HfZrO₄ in P2₁, monoclinic, F replacing O, ordered alloy, Wyckoff position 2a, neighbors: 2 Zr + 1 Hf + 1 O, mean distance 2.21 Å | HSE | nearest-neighbour F–Zr distance, charge state +1: 2.16 Å | off-centre displacement of the F atom at charge +1: 0.05 Å | nearest-neighbour F–Zr distance, charge state 0: 2.21 Å | off-centre displacement of the F atom at charge 0: 0.02 Å | nearest-neighbour F–Zr distance, charge state -1: 2.15 Å | off-centre displacement of the F atom at charge -1: 0.57 Å
monoclinic ZrO₂, F interstitial | r²SCAN (remark: the guest may have taken a host atom's site) | nearest-neighbour F–Zr distance, charge state +3: 2.19 Å